Calculated properties

ordered In0.5Ga0.5Te0.75S0.25 in Cm, No. 8 by HSE12s (remark: doubtful: it includes the strain energy of another functional's geometry) => relative energy E_rel (reference: Fmm2 ordering) 1.208 meV atom⁻¹